{"compound": "wurtzite-structure GaN with 33.3% of its cation sites occupied by Yb", "system": "unstressed, one Ga32Yb16N48 SQS, +P to −P along the lowest unconstrained path located, 48 f.u. switched", "method": "LDA", "remark": "not checked against measurements", "polarization switching barrier [meV per formula unit]": 65.8}
{"compound": "gas-phase reaction NbOCl3 → NbCl3 + O", "method": "rev-vdW-DF2//PBE0-D3(BJ)", "remark": "not checked against measurements", "reaction enthalpy at 298 K [kJ mol⁻¹]": 795.7}
{"compound": "single Cu adatom on a 1-ML pseudomorphic Ni overlayer on Ru(0001)", "method": "transition-state theory on RPBE with PBEsol's prefactor", "remark": "not checked against measurements; the added element's arrangement is assumed; the prefactor is assumed, and may be tenfold off", "rate per path of the adatom exchange mechanism with a surface-layer atom at 25 °C [s⁻¹]": 0.0042, "rate per path of the adatom exchange mechanism with a surface-layer atom at 100 °C [s⁻¹]": 3.8, "rate per path of the adatom exchange mechanism with a surface-layer atom at 250 °C [s⁻¹]": 8800, "rate per path of the adatom exchange mechanism with a surface-layer atom at 400 °C [s⁻¹]": 650000}
{"compound": "isolated neutral Mn–Hf atom pair", "system": "lowest electronic state found, head-on collision, vs. center-of-mass energy", "method": "scalar-relativistic Hartree-Fock", "remark": "not checked against measurements; lacks spin-orbit coupling, which matters here", "distance of closest approach at 10 eV [angstrom]": 1.650, "distance of closest approach at 30 eV [angstrom]": 1.330, "distance of closest approach at 100 eV [angstrom]": 1.051}